Calculated properties

Ni7Zn3 in C2/m | r2SCAN | net spin moment: 0.25 μB/atom
monoclinic Pb3 S4 Sn1 in P2_1/m, monoclinic, (010) facet, 4.1 Å film | r2SCAN | E_surf: 0.18 J m⁻²
cubic Al1 Fe1 Mn1 W1 in F-43m, cubic, (110) facet, 10.3 Å film | LDA (remark: doubtful: it includes the strain energy of another functional's geometry) | E_surf: 3.29 J m⁻²
orthorhombic B1 Cu1 Ir1 in Fdd2, orthorhombic, neutral Ir_B, 24-atom cell | PBEsol | density of states within about 0.4 eV of the Fermi energy: 0.431 states/eV per atom